According to r2SCAN+rVV10, Hg5In2Se8 (No. 119) has a computed band gap Eg of 0.37 eV. According to DFT (r2SCAN), AuAs3 (No. 25) has an average Bader volume of Au of 21.5 Å³ and an average Bader volume of As of 19.5 Å³. According to r2SCAN+rVV10, Pr2Ni2I (No. 63) has a formation energy from the elements of -0.73 eV per atom. According to r2SCAN shifted to the HSE06 gap, CrVO4-type InPO4 has a long-wavelength limit of the optical refractive index n∞ of 1.71, a clamped-ion dielectric permittivity ε(∞) of 2.93, a RI at 589 nm of 1.73, a Δn(λ → ∞) of 0.030, a birefringence Δn at 589 nm of 0.034 and a constringence of 57. As measured, it has a refractive index of 1.618 (orthorhombic, middle principal value). At the DFT (r2SCAN) level, Ag2SbAsS4 (No. 74) shows an absorptive part of the interband relative permittivity at 3 eV of 32 and an absorptive part of the interband relative permittivity at 5 eV of 4.7. At the DFT (r2SCAN) level, La6Zn5Bi (No. 65) shows a bare conduction-electron plasma energy Ep of 2.33 eV, a minimum Drude plasma frequency over polarization directions of 2.28 eV, a ħω of the lowest plasmon of 11.97 eV, a Q_LSP (−ε′/ε″) at 633 nm of 0.32, a solar-weighted absorptance of an optically thick sample of 40 % and a T_lum (film thickness 10 nm) of 26 %. According to r2SCAN+rVV10, Pb2Bi2Te4S (P-3m1) has an electron effective mass for density of states calculations of 0.20 mₑ, a 300 K effective density of conduction-band states NC of 2.3e+18 per cm³, an energy separation to the next conduction band of 0.37 eV, an effective mass of a hole (m*h) of 0.38 mₑ, a hole DOS mass mdh of 0.35 mₑ and an effective density of states in the valence band at room temperature of 5.1e+18 per cm³. According to DFT (r2SCAN), Eu(ClO4)3 (No. 176) has a principal component of the electric field gradient at the chlorine site of -2.96 ×10²¹ V/m², an asymmetry parameter η of the Cl EFG tensor of 0.14, a Cl quadrupolar coupling magnitude of 5.84 MHz and a maximum chlorine nuclear quadrupole resonance (NQR) frequency of 2.93 MHz.